Formula; System; Functional; Remark; Result
Al(N(CH3)2)2(CH3O) adsorbed on Al-terminated Al3Ta(110); -; r²SCAN+rVV10//rev-vdW-DF2; the same calculation in rev-vdW-DF2 missed its lab check on binding energies; "Gibbs adsorption energy within the harmonic approximation at 200 °C and 10 Pa -1.94 eV; Gibbs adsorption energy within the harmonic approximation at 300 °C and 10 Pa -1.59 eV; Gibbs adsorption energy within the harmonic approximation at 400 °C and 10 Pa -1.25 eV"
zircon-type ZrSiO4; iridium substitutional on zirconium; DD-RSH-CAM; "spin-orbit coupling matters here, and is left out; less sure for a partly filled d or f shell"; "transition level ε(+2/+1) measured from the VBM 1.02 eV; transition level ε(+2/+1) measured down from the CBM 6.96 eV; transition level ε(+1/0) measured from the VBM 2.31 eV; transition level ε(+1/0) measured down from the CBM 5.66 eV; transition level ε(0/−1) measured from the VBM 3.25 eV; transition level ε(0/−1) measured down from the CBM 4.73 eV"